wurtzite AlN, gallium–zinc complex (Ga_Al–Zn_Al), defect charge of -1 by r2SCAN -> Bader charge of Al (one atom 3.8 Å from the defect's centre) 2.41 e, Bader charge of Al (mean over 2 atoms 4.4 Å from the defect's centre) 2.41 e